Computed values

When unstrained SrCO3 (Pnma) is measured, the static permittivity is 8.9. We ran r²SCAN+D3(BJ)-ATM on rhombohedral strontium carbonate (space group R3m) (+2% uniaxial strain along [1-100]) and found that its static permittivity is 8.1.
We ran PBEsol on cubic PdAg₃N (palladium silver nitride) (space group Pm3̄m) and found that its volume is 14.8 Å³ per atom.
As measured, BaN6 (P21/m) has a bulk modulus of 42 GPa. When orthorhombic barium diazide (space group Fddd) is calculated with SevenNet-0 (machine-learned potential), the bulk modulus is 28 GPa.
We ran TM on tetragonal Zr₄Hf₄SiGe₃ (space group I4mm) and found that its density of states within about 0.4 eV of the Fermi level is 0.691 states/eV per atom.